First-principles data

At the r2SCAN level, a Ga atom (with a share of the trapped electrons; neighbours O at 1.86, 1.93 and 1.97 Å; nearest metal In at 2.60 Å; 2.41 Å from the defect) at an O vacancy holding one H (charge -1; as H on metal; the missing O was bonded to 1 In, 1 Ga and 2 Zn; nearest metals Ga at 1.9 Å, Zn at 2.1 Å, In at 2.3 Å, Ga at 2.4 Å and Zn at 2.5 Å) in amorphous InGaZnO4 (cooled at 270 K/ps) (remark: such values missed their lab check; a learned potential made the glass; metals trap two of the electrons, and in HSE06 such forms are almost never as stable as charge +1) shows a ⁷¹Ga quadrupolar coupling constant C_Q of -18.8 MHz and a η (EFG) of 0.62.